DFT results

formula & space group & theory & remark & formation energy [eV per atom] \\
\hline
CdHgS2 & Pmc21 & DFT (r2SCAN) & - & -0.52 \\
Ga5P3As2 & C2 & DFT-PBEsol & - & -0.37 \\
ordered Sn0.1Si0.9 & Imm2, orthorhombic & SCAN & doubtful: it includes the strain energy of another functional's geometry & 0.06 \\
Ba2Cd3Ag & R-3m, rhombohedral & DFT (r2SCAN) & - & -0.27 \\
CrGa2O4 & P-3m1 & TM & doubtful: it includes the strain energy of another functional's geometry & -1.75 \\
RbAlIn2I6 & R3, rhombohedral & DFT (r2SCAN) & - & -0.93 \\
VWNbC3 & Imm2 & DFT-PBEsol & - & -0.33 \\
Zr4As3PTe2Se2 & P1 & hybrid DFT (HSE06) & - & -1.14 \\
Sc2MnAgC & P4/mmm, tetragonal & r2SCAN+rVV10 & doubtful: it includes the strain energy of another functional's geometry & -0.47 \\
BaAu2P4 & I4/mmm & MACE-MPA-0 (machine-learned potential) & - & -0.39 \\
CdScAsSe & R3m, rhombohedral & RPA@r2SCAN & - & -0.87 \\
AuSbSn & F-43m, cubic & N12 & - & -0.07 \\
Ca2PtBi3 & R32 & DFT-PBEsol & - & -0.45 \\
In3GaAl2Sb6 & Pmm2 & DFT (LDA) & - & -0.10 \\
Ta6Cd3Ag & Amm2 & DFT (LDA) & doubtful: it includes the strain energy of another functional's geometry & 0.15 \\
BaYB2O6 & R-3, rhombohedral & DFT-PBEsol & - & -2.77 \\
Ge3Sn3S2Se4 & P-3m1, trigonal & PET-OMAD-S (machine-learned potential) & - & -0.33 \\
Ca2La2CuAgP4 & Cm, monoclinic & SCAN+rVV10 & doubtful: it includes the strain energy of another functional's geometry & -1.17 \\
GePtO4 & Cmmm & hybrid DFT (HSE06) & doubtful: it includes the strain energy of another functional's geometry & -1.11 \\
Ca2La2Ru & P4/mmm, tetragonal & DFT (r2SCAN) & - & -0.14 \\
LaScRh & P4/nmm, tetragonal & DFT-PBEsol & - & -0.59 \\
LuBr2Cl & P1, triclinic & GAM & doubtful: it includes the strain energy of another functional's geometry & -1.85 \\
Pt4Cu & I4/m & MACE-MPA-0 (machine-learned potential) & - & -0.07 \\
LiAg2Sc3O6 & C2/m & AM05 & doubtful: it includes the strain energy of another functional's geometry & -2.58 \\